bare W(110) surface, surface W atom (bonded to 10 W, and to C of the adsorbate; level with the adsorbate-free surface's top heavy atom; one of 4 alike) beside reacted CF3 (split into CF (on W) and 2 × F (on W)), coverage 0.88 per nm² by r2SCAN+rVV10 (remark: other products may be lower) => shortest bond length W-W 2.65 Å, longest bond length W-W 3.32 Å, bond length W-C (to the adsorbate) 2.08 Å